Within r2SCAN on r2SCAN+rVV10 geometries, one H2 molecule in SiO2 (amorphous, ordinary density, from bond switching) (at the bottleneck of one simulation cell, centered 2.53 Å from the nearest atom of the unperturbed glass, shortest guest–host contact H···O 2.58 Å) (remark: the same calculation in r2SCAN+rVV10 missed its lab check on average over such films; the glass is a bond-switching model) is found to have a barrier to permeation (highest point of the easiest path through the glass, relative to the free gas) of 0.14 eV and a barrier to diffusion (highest point of the easiest path through the glass, relative to the lowest site) of 0.18 eV.

One He atom in Si40C44H60 model of a-SiC:H at 42 at% H (in one cell's bottleneck window, ringed by 9 silicon and 9 carbon atoms, centered 1.66 Å from the nearest atom of the unperturbed matrix, closest approach 1.94 Å between helium and hydrogen) was studied in rev-vdW-DF2 on r2SCAN+rVV10 geometries (remark: not checked against measurements; the glass is a bond-switching model), where its barrier to permeation (highest point of the easiest path through the glass, relative to the free gas) equals 0.61 eV and its barrier to diffusion (highest point of the easiest path through the glass, relative to the lowest site) equals 0.68 eV.